DFT results

- RhIrCl6 [C2, no. 5]: DFT-HSE06 calculated bandgap energy 2.75 eV
- LiAu3ZrTe4 [P-43m, no. 215]: DFT-HSE06 calculated bandgap energy 1.65 eV
- ordered Ta0.5Nb0.5O2 [Cmmm, no. 65]: DFT-HSE06 calculated bandgap energy 0.00 eV
- Zn4B2S6O25 [P-3, no. 147]: DFT-HSE06 calculated bandgap energy 6.98 eV
- Ag2AlSnSe4 [I-4, no. 82]: r2SCAN+rVV10 calculated bandgap energy 0.00 eV
- KMg3In2 [Immm, no. 71]: DFT-r2SCAN calculated bandgap energy 0.00 eV
- Ba2PaSbS6 [P4/mmm, no. 123]: DFT-HSE06 calculated bandgap energy 0.00 eV
- K5GaSn2 [P21/m]: DFT-HSE06 calculated bandgap energy 0.47 eV